Simulation summary

| compound | space group | method | result |
|---|---|---|---|
| Co2Hf2Si3Zr | No. 63 | r2SCAN + spin-orbit coupling | MAE/V 0.18 MJ/m³; magnetic anisotropy ΔE 0.070 meV per magnetic atom |
| Rh3RuV2 | No. 10 | r2SCAN + spin-orbit coupling | MAE/V 0.070 MJ/m³; magnetic anisotropy ΔE 0.018 meV per magnetic atom |
| Co2Ga3Y2 | No. 12 | r2SCAN + spin-orbit coupling | MAE/V 0.11 MJ/m³; magnetic anisotropy ΔE 0.042 meV per magnetic atom |
| AlCu2Ni5 | No. 139 | r2SCAN + spin-orbit coupling | MAE/V -0.22 MJ/m³; magnetic anisotropy ΔE -0.024 meV per magnetic atom |
| CoPd2Ta | No. 38 | r2SCAN + spin-orbit coupling | MAE/V 0.030 MJ/m³; magnetic anisotropy ΔE 0.011 meV per magnetic atom |
| MoO8RbS2 | No. 147 | r2SCAN + spin-orbit coupling | MAE/V -0.17 MJ/m³; magnetic anisotropy ΔE -0.18 meV per magnetic atom |
| Mn2AuGa | P4/mmm | r2SCAN + spin-orbit coupling | MAE/V -0.016 MJ/m³; magnetic anisotropy ΔE -0.0030 meV per magnetic atom |
| MnNi4Zn5 | No. 123 | r2SCAN + spin-orbit coupling | MAE/V -0.30 MJ/m³; magnetic anisotropy ΔE -0.23 meV per magnetic atom |
| NbScTi | No. 129 | r2SCAN + spin-orbit coupling | MAE/V 0.013 MJ/m³; magnetic anisotropy ΔE 0.0049 meV per magnetic atom |
| FeLaO4Ra | No. 107 | r2SCAN + spin-orbit coupling | MAE/V 0.027 MJ/m³; magnetic anisotropy ΔE 0.018 meV per magnetic atom |
| MoPd12Ga3 | P4/mmm | r2SCAN + spin-orbit coupling | MAE/V 0.013 MJ/m³; magnetic anisotropy ΔE 0.019 meV per magnetic atom |
| CrHfLiS4 | No. 74 | r2SCAN + spin-orbit coupling | MAE/V 0.0057 MJ/m³; magnetic anisotropy ΔE 0.0049 meV per magnetic atom |
| Cr2NiRu | No. 139 | r2SCAN + spin-orbit coupling | MAE/V -0.015 MJ/m³; magnetic anisotropy ΔE -0.0023 meV per magnetic atom |
| In5MnY | No. 123 | r2SCAN + spin-orbit coupling | MAE/V 0.054 MJ/m³; magnetic anisotropy ΔE 0.056 meV per magnetic atom |
| Mn2AuN | P21/m | r2SCAN + spin-orbit coupling | MAE/V 2.03 MJ/m³; magnetic anisotropy ΔE 0.33 meV per magnetic atom |
| CoCrSe4 | No. 10 | r2SCAN + spin-orbit coupling | MAE/V 0.061 MJ/m³; magnetic anisotropy ΔE 0.043 meV per magnetic atom |
| Sc2HfCo | Cmcm | r2SCAN + spin-orbit coupling | MAE/V 0.23 MJ/m³; magnetic anisotropy ΔE 0.11 meV per magnetic atom |
| CrFe2Ni9 | No. 123 | r2SCAN + spin-orbit coupling | MAE/V 0.14 MJ/m³; magnetic anisotropy ΔE 0.0095 meV per magnetic atom; anisotropy field 0.26 T; hardness parameter κ 0.31; upper limit of the energy product 224 kJ/m³ |
| As2MnNi7Sb2 | No. 139 | r2SCAN + spin-orbit coupling | MAE/V -0.12 MJ/m³; magnetic anisotropy ΔE -0.14 meV per magnetic atom |
| AlNiPd4 | No. 65 | r2SCAN + spin-orbit coupling | MAE/V 0.17 MJ/m³; magnetic anisotropy ΔE 0.086 meV per magnetic atom |
| In5MnSc | No. 123 | r2SCAN + spin-orbit coupling | MAE/V -0.012 MJ/m³; magnetic anisotropy ΔE -0.012 meV per magnetic atom |
| AlCr3 | No. 223 | r2SCAN + spin-orbit coupling | MAE/V 0.42 MJ/m³; magnetic anisotropy ΔE 0.051 meV per magnetic atom |
| Co5Ge3Mn | No. 193 | r2SCAN + spin-orbit coupling | MAE/V 0.74 MJ/m³; magnetic anisotropy ΔE 0.082 meV per magnetic atom; anisotropy field 3.2 T; hardness parameter κ 1.66; upper limit of the energy product 67 kJ/m³ |
| AlFe3Ge | No. 166 | r2SCAN + spin-orbit coupling | MAE/V -0.18 MJ/m³; magnetic anisotropy ΔE -0.026 meV per magnetic atom |